DFT results

r²SCAN gives NiP on InGaAs2(001) an interface energy of 1.08 J/m².
r²SCAN predicts that the NiSi2/Si (111) interface, with segregated Mo has an interface energy of 0.42 J/m².